First-principles data

Formula  Case  Method  Remark  ΔE_diss(0 K) [eV]
breakup of the free negative ion NiOI⁻ into NiI⁻ and O fragments  -  ωB97M-V//ωB97X-D3(BJ)  not checked against measurements; a ground state's spin is unsure  5.02
gas-phase elimination of an atomic chlorine anion from ScHCl₂⁻ to leave ScHCl  -  ωB97M-V//ωB97X-D3(BJ)  not checked against measurements  3.16
gas-phase dissociation ZnCl(StBu)⁺ → ZnCl + StBu⁺ (rearranged)  -  ωB97M-V//ωB97X-D3(BJ)  not checked against measurements  0.89
gas-phase dissociation B(CH2SiMe3)Cl2⁻ → B(CH2SiMe3)Cl⁻ + Cl  -  ωB97M-V//ωB97X-D3(BJ)  not checked against measurements; the ion is at best metastable  4.49
reaction NbFCl₂⁺(g) → NbFCl⁺(g) + Cl(g)  -  ωB97M-V//ωB97X-D3(BJ)  not checked against measurements  4.13
the gas-phase dissociation MgBr(OH)⁺ → MgBr + OH⁺  -  ωB97M-V//ωB97X-D3(BJ)  not checked against measurements  7.25
gas-phase dissociation V(iPr)Cl3⁻ → VCl3 + iPr⁻  -  ωB97M-V//ωB97X-D3(BJ)  not checked against measurements  5.21
gas-phase dissociation Ru(allyl)Cl(CO)⁺ → Ru(allyl)Cl + CO⁺  -  ωB97M-V//ωB97X-D3(BJ)  not checked against measurements  7.77
the gas-phase dissociation CH2=CMeCOOMe⁺ → CH3C(CH2)CO2 + CH3⁺  parent molecule: methyl methacrylate  ωB97M-V//ωB97X-D3(BJ)  not checked against measurements  4.10
dissociation of gaseous WHCl⁺ into WCl and H⁺  -  ωB97M-V//ωB97X-D3(BJ)  not checked against measurements  8.31
the gas-phase dissociation W(C6H6)(CO)3⁺ → W(CO)3⁺ + C6H6  -  ωB97M-V//ωB97X-D3(BJ)  not checked against measurements  4.16
SiCl + OH⁺ product channel in the gas-phase dissociation of SiCl(OH)⁺  -  ωB97M-V//ωB97X-D3(BJ)  not checked against measurements  8.90
gas-phase dissociation SiCpF2⁻ (rearranged) → SiF2⁻ + Cp  -  ωB97M-V//ωB97X-D3(BJ)  not checked against measurements  2.98
the gas-phase dissociation HfCl2(OEt)⁺ → HfCl2⁺ + OEt  -  ωB97M-V//ωB97X-D3(BJ)  not checked against measurements; a structure keeps a stray imaginary mode  5.71
gas-phase dissociation AlH2(iPr)⁺ → AlH(iPr) + H⁺  -  ωB97M-V//ωB97X-D3(BJ)  not checked against measurements  8.70
gas-phase dissociation NMe2Pr⁺ → (CH3)2NCHCH2CH3 + H⁺  parent molecule: N,N-dimethylpropylamine  ωB97M-V//ωB97X-D3(BJ)  not checked against measurements  9.78
gas-phase dissociation SnMe2F2⁻ → SnMeF2⁻ + CH3  -  ωB97M-V//ωB97X-D3(BJ)  not checked against measurements  0.68
the gas-phase dissociation SnCl4(PMe3)⁻ → SnCl3(PMe3)⁻ + Cl  -  ωB97M-V//ωB97X-D3(BJ)  not checked against measurements  2.02
formation of MnH⁺ by gas-phase elimination of atomic H from the rearranged molecular ion MnH₂⁺  -  ωB97M-V//ωB97X-D3(BJ)  not checked against measurements; unsure, as CCSD(T) disagrees  1.80
the gas-phase dissociation SO(OH)2⁻ (in loosely held pieces) → S(OH)2 + O⁻  parent molecule: sulfurous acid  ωB97M-V//ωB97X-D3(BJ)  not checked against measurements  5.32
gas-phase dissociation RuCpMe(CO)2⁻ → RuCp(CO)2⁻ + CH3  -  ωB97M-V//ωB97X-D3(BJ)  not checked against measurements  0.67
gas-phase dissociation PdH(acac)⁻ → Pd(acac) + H⁻  acac: acetylacetonato  ωB97M-V//ωB97X-D3(BJ)  not checked against measurements  3.11
dissociation of gaseous ZrCl₂(NH₂)₂⁺ into ZrCl(NH₂)₂ and Cl⁺  -  ωB97M-V//ωB97X-D3(BJ)  not checked against measurements  8.90
the gas-phase dissociation Ni(MeCp)H⁻ → NiH + MeCp⁻  -  ωB97M-V//ωB97X-D3(BJ)  not checked against measurements; the double hybrid and the other functionals disagree  2.26